First-principles data

rev-vdW-DF2//r²SCAN+rVV10 gives MoCl5 adsorbed on a full inhibitor layer of ethanol (bound by EtOH → C2H5O* + ½ H2; 6.7 per nm²), less one molecule per cell, on bare W(110) (1.48 nm² cell) (remark: not checked against measurements; it binds more strongly between the inhibitors; the adsorbed precursor is ionized, so this holds only at about one per cell; the reference layer relaxed to a lower form) an energy of molecular adsorption, with negative values meaning bound of -1.76 eV.
r²SCAN+rVV10 predicts that methoxo(methyl)bis(methylcyclopentadienyl)hafnium adsorbed on a full inhibitor layer of ethanol (bound by EtOH → C2H5O* + ½ H2; 5.7 per nm²), less one molecule per cell, on bare Ru(0001) (1.57 nm² cell) (remark: not checked against measurements) has an energy of molecular adsorption, with negative values meaning bound of -0.70 eV.